r2SCAN+rVV10 run on Pb2 Po1 Te1 (P4/mmm, No. 123) finished: bulk modulus = 43 GPa
r2SCAN+rVV10 run on Ca3NdTbTe2Se3 (R3m) finished: volume = 28 Å³ per atom
r2SCAN meta-GGA run on Au1 Pd3 Sb6 Te2 (R-3, No. 148) finished: shear modulus = 36 GPa, Young's modulus = 95 GPa
r2SCAN meta-GGA run on Sb1 Se1 Sn2 (P4/mmm, No. 123) finished: energy of formation = -0.2 eV per atom
Boltzmann equation in PET-MAD, on a structure that the potential relaxed and DFT didn't run on Mg4Al2CN6 (R-3m), temperature: 300 finished: mean lattice thermal conductivity at 300 K by the Boltzmann equation in a learned potential = 7.96 W/(m K), lattice thermal conductivity in its best direction at 300 K by the Boltzmann equation in a learned potential = 9.33 W/(m K), lattice thermal conductivity in its worst direction at 300 K by the Boltzmann equation in a learned potential = 5.20 W/(m K), ratio of the best direction's lattice thermal conductivity to the worst's at 300 K by the Boltzmann equation in a learned potential = 1.79, mean lattice thermal conductivity with one isotope of each element at 300 K by the Boltzmann equation in a learned potential = 8.09 W/(m K), mean width of the phonons, as a share of their frequency, at 300 K by the Boltzmann equation in a learned potential = 1.89 %
r2SCAN+rVV10 run on Ge5 N2 Sr6 (Pmmn, No. 59) finished: spin polarisation of the current, negative for the minority spin = 0.00 %, root-mean-square Fermi velocity = 5.50 10⁵ m/s, lowest plasma frequency of any direction = 0.33 eV, resistivity times mean free path = 76.2 10⁻¹⁶ Ω m², resistivity times mean free path, along the best axis = 27.0 10⁻¹⁶ Ω m², highest plasma frequency = 3.18 eV
HSE06 hybrid DFT run on Ge3 Ir4 La1 P9 (R3, No. 146) finished: computed least direct gap = 0.46 eV
r2SCAN meta-GGA run on CaTi2O4 (Cmcm), spin-orbit: if heavy finished: phonon-limited resistivity at 300 K along the best direction in r2SCAN, with any correction for spin-orbit coupling = 93.75 μΩ cm, ratio of the highest to the lowest resistivity by direction in r2SCAN, with any correction for spin-orbit coupling = 6.23, phonon-limited resistivity at 77 K by Ziman's formula in r2SCAN, with any correction for spin-orbit coupling = 15.02 μΩ cm, rise of the phonon-limited resistivity with temperature at 300 K in r2SCAN, with any correction for spin-orbit coupling = 0.416 % per K, Drude lifetime of the electrons at 300 K in r2SCAN, with any correction for spin-orbit coupling = 8.3 fs, plasma energy in r2SCAN, with any correction for spin-orbit coupling = 2.00 eV